First-principles data

r2SCAN+rVV10 predicts that the band of the C-H stretch of CH3 bonded to Al and Hf (the lower in wavenumber of 2 such; one mode per cell) at the reacting site after the step O-H* + AlMe3 → O-AlMe2* + CH4 on HfO2(-111) (monoclinic, hydroxylated, terminal OH 2.3/nm², bridging OH 2.3/nm²) (cell area 1.3 nm²) (remark: such values missed their lab check in r2SCAN+rVV10; the product may have lower forms) has a ν̃_harm of 2936 cm^-1, a 0→1 transition wavenumber (Morse oscillator estimate) of 2807 cm^-1 and a harmonic vibrational frequency upon H-to-D isotopic substitution of 2126 cm^-1.
DFT (PBEsol) gives the band of the bend of CH bonded to two C and Ir (the 6th highest in wavenumber of 6 such; 3 modes per cell) at the reacting site after the step RuCp2 → Ru(C5H5)* + C5H5* on Ir(111) with 0.25 ML of O in fcc hollows, (2×2) (cell area 1.0 nm²) (remark: not checked against measurements; the product may have lower forms) a surface-normal component of the infrared intensity per cell of 5.9 km/mol.
rev-vdW-DF2 predicts that the reaction AlI3* → AlI2* + I* on Al-terminated γ-TiAl(110) precovered with 8.8 Cl per nm² (1.37 nm² cell) (remark: this method missed its lab check on clean surfaces' barriers; the layer has a lower arrangement that the search missed; the surface itself rearranges; the layer rearranges into a higher form than its reference, and a lower one may exist; the search may have missed a lower arrangement of the layer; may include a further rebuilding of the surface; the layer is metastable; any barrier to entering the layer is left out) has a saddle-point energy with respect to the gaseous reactant of -0.75 eV.
r2SCAN meta-GGA predicts that oxygen vacancy near the HfO2/Ge(001) interface (depth 0.4 Å into a-HfO2 above interface 1, the upper Ge(001) face) (remark: one site in one model; one charge is only metastable; includes a wider rearrangement of the stack; the same calculation in HSE06 missed its lab check) has an E(0/-1) − EV, with EV of Ge of 0.72 eV and an E(-1/-2) − EV, with EV of Ge of 0.29 eV.
optB88-vdW//rev-vdW-DF2 gives Al(iPr-amd)(CH3)2 adsorbed on Al/Cu-terminated θ-CuAl2(101) (iPr-amd: N,N'-diisopropylacetamidinate) (remark: the same calculation in rev-vdW-DF2 missed its lab check on binding energies) a harmonic Gibbs free energy of adsorption at 10 Pa and 200 °C of 0.46 eV, a harmonic Gibbs free energy of adsorption at 10 Pa and 300 °C of 0.79 eV and a harmonic Gibbs free energy of adsorption at 10 Pa and 400 °C of 1.11 eV.
HSE06 on r2SCAN geometries predicts that an H atom (neighbours Ga at 1.73 Å (which has 3 O), In at 2.06 Å (5 O), In at 2.34 Å (5 O); nearest O at 2.60 and 2.76 Å) at an O vacancy holding one H (charge +1; as H on metal; the missing O was bonded to 2 In and 1 Ga; nearest metals Ga at 1.9 Å, In at 2.1 Å, In at 2.2 Å, In at 3.4 Å and In at 3.6 Å) in a-InGaO (In:Ga = 2:1) (remark: such values missed their lab check, which had only other elements; a learned potential made the glass) has a NQCC C_Q for ²H of 0.049 MHz and a quadrupolar asymmetry parameter ηQ of 0.51.
HSE06 hybrid DFT predicts that Ti replacing Al in the Mo(110) / a-Al2O3 / Mo(110) stack with 6.2 O atoms per nm² in excess (within the amorphous Al2O3 layer, d = 9.4 Å from the electrode's outermost plane, interface 2, 4 O neighbours, 8.9×10¹³ cm^-2) (remark: one site in one model) has a defect charge state in electronic equilibrium with the electrode of 0.00 e, a Bader electrons gained by the electrode from the defect of -0.01, a length of the shortest bond formed by the Ti atom, with O of 1.790 Å and an atoms-in-molecules (AIM) net charge on the titanium atom of 1.99 e.
PBEsol + Kubo-Greenwood gives the amorphous phase of Ti36Si24O40 (melt-quenched, static structure) (remark: the same calculation in r2SCAN missed its lab check on glasses; the true value may be far higher, owing to localization; glasses richer in Si come out far too low; its elements have begun to separate, so it may depend on the cell's size; a learned potential made the glass) a residual (temperature-independent) part of the resistivity of 355 micro-ohm cm.
r2SCAN+rVV10 gives CH3COOH* on bare NiO(100) (coverage 0.73 per nm², reacted: split into C2H3O2 (on Ni) and H (on O), 1 O-H bond opened) (remark: not checked against measurements; no Hubbard U; other products may be lower) a reactive adsorption energy relative to the gas-phase molecule (negative = exothermic) of -1.43 eV.
LC-ωPBE gives Si dangling bond with two N and one O back bonds near the Si(001)/Si2N2O interface (3.4 Å into the amorphous Si2N2O from interface 2, total charge 0, reaction: Si• + HF → Si-F + H) (remark: one path at one site in one model; the released atom ends up bonded, not free; an end point may not be fully relaxed; not checked against measurements) an energy of the reaction-path end point relative to the neutral dangling bond and HF at infinite separation of -0.78 eV.
ωB97M-V//ωB97X-D3(BJ) gives the gas-phase dissociative ionization e⁻ + PCl2(hmds) → PCl(hmds)⁺ + Cl + 2 e⁻ (hmds: bis(trimethylsilyl)amido) (remark: not checked against measurements) a thermodynamic threshold energy at 0 K of 9.76 eV.
LAK on r2SCAN geometries gives F-43m AlAs containing 3.4×10²⁰ cm⁻³ of Se_As defects (1.56% of As sites) (periodically repeated neutral dopants, lattice constants fixed at the undoped r2SCAN values, no SOC) (remark: the same calculation in HSE06 missed its lab check) a Fermi level relative to the valence band maximum of 2.357 eV, a conduction-electron optical mass m_opt of 0.404 mₑ and an unscreened plasma frequency of 1.08 eV.
r2SCAN with HSE06 band edges gives an As-for-O substitution in C-type Dy2O3 (at the chemical-potential limit giving the lowest formation energy, Δμ(As) = 0 eV, Δμ(O) = -3.94 eV (elemental references)) (remark: the guest's 4f shell is frozen; not checked against measurements) a charge-state +2 formation energy (EF at the VB maximum) of -1.52 eV and a charge-state +1 formation energy (EF at the VB maximum) of 0.33 eV.
rev-vdW-DF2 gives subsurface interstitial O under the Si-terminated ZrSi2(021) surface (axes c < a < b, the most weakly bound atom of an adsorbed layer of 9.8 O atoms/nm² (6 per cell), with the others left on the surface, most stable site 2.58 to 5.16 Å deep) a maximum displacement of a substrate atom due to all O atoms in the supercell of 1.13 Å and an E_strain of the host lattice (whole cell, due to all O atoms) of 3.02 eV.
PBEsol on r2SCAN geometries gives Pd substituted at the Cu position in non-crystalline Cu50Zr50 (average over sites) (remark: the same calculation in r2SCAN missed its lab check; a learned potential made the glass; some hops end in hardly any well; sites were chosen for an easy hop of the host's atom) a vacancy-hop activation energy relative to Cu self-diffusion (migration barrier difference minus binding energy) of -0.19 eV.
optB88-vdW on rev-vdW-DF2 geometries gives an ordered monolayer of the phosphonic acid C8H19O3P (R-PO(OH)2 → RPO3H* + ½ H2, R = octyl) on bare NiAl(110) (4.33 molecules per nm², 1 per cell) (remark: not checked against measurements; noisy by about 0.05 eV) a φ (uncoated substrate) of 4.92 eV.